Simulation summary

DFT-r2SCAN predicts that Ga at the Σ3 (110) twist grain boundary in bcc Mo (most stable site, one solute atom per 0.84 nm²) has a distance from the Ga solute to the nearest Mo atom of 2.70 Å, a QTAIM charge of the Ga solute of -0.26 e and a site volume of the Ga solute from Voronoi tessellation of 15.9 Å³.